Cmcm TiSi2(010)/Fm-3m LiF(100) interface / r²SCAN+rVV10 (remark: this method failed a lab check: work of separation) / work of separation: 0.449 J/m^2